First-principles data

Compound  Space group  Case  Functional  Remark  Sn self-force constant along the softest principal axis [eV/Å²]  Sn self-force constant in the principal direction of intermediate stiffness [eV/Å²]  Largest eigenvalue of the on-site force-constant matrix of Sn [eV/Å²]
sphalerite TeZn  -  Sn at the Zn position, charge-neutral defect, Sn relaxed from the lattice site to an interstitial-like position next to a vacancy  r2SCAN  -  3.1  6.9  6.9
3C-CSi  F$\bar{4}$3m  Sn at the C position, q = +2, 2 unpaired spins  r2SCAN  rough, as its electronic state depends on the k-points  17.1  17.1  26.1